Formula & Space group & Method & Remark & E$_{mix}$ (ref. In$_{2}$AlBP$_{4}$ and Sc$_{2}$AlBP$_{4}$, both Cm) [meV per atom] \\
\hline
ScInAlBP$_{4}$ & Cm & DFT (PBEsol) & doubtful: the cell and its end members may not have kept one structure & -17.70 \\